crystal & space group & case & method & remark & result \\
\hline
BaMgAu$_2$Ga & I$\bar{4}$m2 & - & rMS-RPBEl & - & density of electronic states g(E) within roughly 0.4 eV on either side of the Fermi level 0.519 states/eV per atom \\
β-Li$_3$PO$_4$ & - & point defect N$_{\mathrm{O}}$ (site 3 of 3), 1 of 16 replaced & AM05 & doubtful: it includes the strain energy of another functional's geometry & substitution energy E$_{sub}$ 5.24 eV \\